When substitutional N at the O site in low-density amorphous InGaZnO4 (ρ = 5.24 g/cm³) (at an O site originally bonded to Zn at 2.00 Å, In at 2.04 Å, In at 2.05 Å) is calculated with HSE06 hybrid DFT (remark: a learned potential made the glass; not checked against measurements, and a related check on crystals missed; a single hole may be bound too weakly; one site in one model), the Ec − ε(0/+1) is 0.55 eV, the Ec − ε(−1/0) is 0.81 eV, the ε(0/+1) − Ev is 1.87 eV and the ε(−1/0) − Ev is 1.61 eV.